HSE06 run on MnYSiN(100) slab [P4/nmm], thickness t = 7.2 Å (remark: doubtful) finished: WF = 3.63 eV
SevenNet-l3i5 (machine-learned potential) run on BiAg₂Ca₂Sb [Pmc2₁] finished: average volume per atom = 26.3 Å^3/atom
optB88-vdW run on Hf2S3Se [Pm], sheet, 4 layers finished: electron effective mass m* = 0.44 mₑ
HSE06 run on Ti₂SiMoC₄ [P3m1], antimony incorporated on the silicon sublattice (site 1 of 2), site fraction 1/6 finished: density of states within about 0.4 eV of the Fermi energy = 0.279 states/eV per atom
LDA run on Al₃InP₃Sb [R3m] finished: theoretical maximum gap around the Fermi energy = 0.489 eV, theoretical electronic gap between occupied and empty levels = 0.489 eV
PBEsol run on Nb6PtAl [Pm-3] finished: density of states within about 0.4 eV of the Fermi energy = 1.159 states/eV per atom
PET-OMat-S (machine-learned potential) run on GaIrFeTi [F4̄3m], ruthenium incorporated on the iridium sublattice, site fraction 1/8 finished: substitution energy E_sub = 0.51 eV
BEEF-vdW run on TaCrN [P31m], C substituting for N (site 2 of 2), 1 in 9 finished: density of states within about 0.4 eV of the Fermi energy = 0.745 states/eV per atom
r2SCAN run on CsCl-type CoSi [Pm-3m], Nb substituting for Co, 25% Nb (remark: doubtful) finished: total spin moment per cell = 1.018 Bohr magnetons, largest atomic spin magnetic moment = 0.528 Bohr magnetons
SevenNet-0 (machine-learned potential) run on Ti₄SiC₂Sb [P6̄m2] finished: VRH shear modulus G = 57.16 GPa, polycrystalline Young's modulus (Hill) = 151.3 GPa, C11 = 214.4 GPa, C12 = 110.8 GPa, C13 = 108.0 GPa, C33 = 204.1 GPa
PBEsol run on NiFeZrSi₂ [I4̄m2] finished: unit cell dimension a = 3.713 Å, c-axis length = 9.668 Å, theoretical density = 6.527 g/cm^3, mean nearest-neighbour distance = 2.364 Å, separation of the closest pair of atoms = 2.236 Å
r²SCAN+SOC run on Zn₅Pd [Cmmm] (remark: doubtful: it includes the strain energy of another functional's geometry) finished: formation energy from the elements = -0.24 eV atom⁻¹
r²SCAN+D3(BJ) run on Pd₃HfSc₂Ge₃(010) slab [Amm2], thickness t = 11.6 Å finished: γ_surf = 2.10 J/m2
r2SCAN run on Pt₃RhSc₃ [R3̄] finished: density of states within about 0.4 eV of the Fermi energy = 0.458 states/eV per atom
PBEsol run on Th₂NSbO(100) slab [I4̄m2], thickness t = 10.0 Å finished: mean nearest-neighbour distance = 2.463 Å, separation of the film's two opposite outermost atomic planes = 8.005 Å, separation of the closest pair of atoms = 2.181 Å
PBEsol run on Lu2Te3 [Fddd] finished: theoretical minimum direct band gap = 0.262 eV
SevenNet-l3i5 (machine-learned potential) run on Ga₇Te₁₀ [R32], aluminum incorporated on the tellurium sublattice (site 1 of 5), site fraction 1/20 finished: substitution energy E_sub = 1.78 eV
r2SCAN run on RbPS3 [Immm], (110) surface, 21.4 Å film finished: ionization potential (IP) = 5.36 eV
PBEsol run on Sr2LaInTe4 [P2/m], neutral Te vacancy (next to 1 In, 2 La and 3 Sr), 32-atom cell, from the pure elements finished: formation enthalpy = 3.76 eV
HSE06 run on LuYLa₂O₄Te₂ [Amm2] finished: formation energy from the elements = -3.12 eV atom⁻¹
PBEsol run on Sc₈Y(110) slab [I4/mmm], thickness t = 6.9 Å finished: theoretical E_g = 0.00 eV
PBEsol run on ZnIn2Se3S [Cm] (remark: doubtful) finished: static ε_r = 11.5
EV93 run on wolframite-type NbGaO₄(010) slab, thickness t = 16.7 Å finished: ionization potential (IP) = 6.75 eV
HSE06 run on VZr₆Sb₂ [P31m], neutral hydrogen interstitial, 27-atom cell, μ_i = μ_i(pure element) (remark: doubtful: it includes the strain energy of another functional's geometry) finished: formation enthalpy = -0.76 eV